Within PBEsol, As5 Br1 W3 (space group C2/m) (near configuration) is found to have a mean density of states in a window of roughly ±0.4 eV centred on EF of 0.445 states/eV per atom and a pair interaction energy (negative = attractive) of -1.470 eV. The neutral Pt vacancy (V_Pt) (13-fold site) in B2 Ba3 Pt7 (space group C2/m) (36-atom supercell) was studied in HSE06, where its mean density of states in a window of roughly ±0.4 eV centred on EF equals 0.235 states/eV per atom. Within HSE06, Ni incorporated on the Ir sublattice (Ni_Ir) (site 4 of 5) in Fe3 Ir12 Mo1 (space group P4/mmm) (8.33% Ni-doped) (remark: not the ground state) is found to have a mean density of states in a window of roughly ±0.4 eV centred on EF of 0.500 states/eV per atom, a degree of spin polarisation around EF of 19.56 %, a total magnetic moment per cell of 13.49 μ_B and a largest atomic spin magnetic moment of 3.690 μ_B. Within HSEsol, Hf incorporated on the Ta sublattice (Hf_Ta) (12-fold site) in Cu6 Ta7 (space group R-3m) (1 of 28 replaced) is found to have a mean density of states in a window of roughly ±0.4 eV centred on EF of 0.544 states/eV per atom.